Formula & System & Method & ΔE$_{ZPE}$ for the reaction, from isolated reactants to product [eV] \\
\hline
Si(100)-(2×1) passivated with one H per dimer atom (two per dimer) & etch step (*Si)2(*SiH)GeH + F2(g) → (*Si)(*SiH)GeHF + *SiF (F2 breaking the Ge-Si back bond; Ge in place of the reacting Si atom), lateral cell area of 1.18 nm² & r²SCAN+rVV10 & 0.06 \\